Simulation summary

| Crystal | Case | Method | Remark | Energy relative to AbBcA BcCaB stacking [meV per unit cell] | Distance from the top atomic plane of the lower layer to the bottom atomic plane of the upper layer [Å] | Potential step ΔV (upper minus lower vacuum) [mV] |
|---|---|---|---|---|---|---|
| a bilayer of α-In2Se3-type Ga2Te3 (fourfold side down) with its upper layer shifted 5/12 of the cell's long diagonal from AbBcA AbBcA stacking | sites lettered from the bottom, anions in capitals, AbBcA BcCaB is at 1/3 | r2SCAN+rVV10 | not checked against measurements; rough, as the gap is nearly or fully closed; a layer's own planes slip at some shifts, so it may keep its form only by symmetry | -1.31 | 3.413 | -1114.9 |